{"compound": "Ga2SeS", "space_group": "P-6m2, no. 187", "system": "Ga-site Hg (Hg_Ga) (site 2 of 4), site fraction 1/24", "method": "LDA", "remark": "doubtful", "total magnetization of the cell [μ_B]": 0.001, "maximum local spin moment [μ_B]": 0.000}
{"compound": "LaLuTa2O8", "space_group": "P2, no. 3", "system": "Ta-site W (W_Ta) (site 2 of 2), site fraction 1/4", "method": "LAK", "total magnetization of the cell [μ_B]": 1, "maximum local spin moment [μ_B]": 0.807}